Within PET-OMat-S (machine-learned potential), ordered Ta0.4Nb0.6N [P-6m2] is found to have an elastic constant C44 of 196.7 GPa, a Poisson's ratio (Hill average) of 0.228, a longitudinal speed of sound in a polycrystal of 7.622 km/s, a transverse speed of sound in a polycrystal of 4.522 km/s and an elastic Debye temperature of 669.6 K.

A 2D sheet of germanium monosulfide (+0.5% biaxial strain in its plane) was studied in HSE06@PBE, where its theoretical band gap equals 2.50 eV.

Within HSE06@PBE, a 2D sheet of ordered InSe0.5S0.5 (remark: doubtful) is found to have an electron affinity of 4.23 eV.

Within WC, Pb2HfTiO6 [P4/mmm] (at 2 GPa) is found to have a volume of 13.0 Å³ per atom.

Within PBE+D3(BJ), HfSnS2Se2 [P3m1] (at 2 GPa) is found to have a change in volume of -5.096 %.

Within DFT-PBEsol, Cd2MnZnTe4 [Cm] (+2% uniaxial strain along [100]) is found to have a lattice constant a of 15.08 Å, a lattice constant b of 4.457 Å, a lattice constant c of 7.696 Å, a density of 5.587 g/cm³, a mean distance to the nearest neighbour of 2.700 Å and a shortest distance from Mn to its first shell of neighbours of 2.685 Å.

Ti2Nb3N5 [P-6m2] (-0.8% biaxial strain in the (0001) plane) was studied in DFT (LDA), where its theoretical band gap equals 0.00 eV.

Within DFT-PBEsol, NaLaZr2O6 [I-42m] (-2% biaxial strain in the (001) plane) is found to have a theoretical band gap of 3.62 eV.

PbSrTi2O6 [P4/mmm] (on the lattice of BaSrTi2O6) was studied in DFT-PBE, where its mean distance to the nearest neighbour equals 2.153 Å and its mean distance from the Pb site to its 12 nearest neighbours equals 2.839 Å.

Within AM05, Na3Ag2Cl5 [C2/m] is found to have a theoretical band gap of 2.61 eV.

Within DFT (r2SCAN), CaCo3Sn4O12 [Im-3] is found to have a net moment of 0.15 μB per atom.

Within DFT-PBE, Pb3S2Te [P-3m1] is found to have a theoretical band gap of 0.59 eV.

Within DFT-PBEsol, SnPtTe4 [P2/m] is found to have a density of states within about 0.2 eV of the Fermi level of 0.421 states/eV per atom.

Within DFT-PBEsol, ordered Hf0.75Ti0.25O2 [P-4m2] is found to have a theoretical band gap of 2.32 eV.

InCuH2O2 [P-4m2] (on the lattice of NaCuH2O2) was studied in DFT (LDA), where its density of states within about 0.2 eV of the Fermi level equals 0.122 states/eV per atom.

Within PET-OMAD-S (machine-learned potential), SrCaAsI [Pmm2] is found to have a lowest optical phonon at the zone centre (negative if imaginary) of 35.23 cm⁻¹.